DFT results

Within MACE-MPA-0 (machine-learned potential), K substituting for Na (site 3 of 3) in Na5Cl4Br [C2/m] (1 in 15) is found to have a substitution energy of -0.1 eV.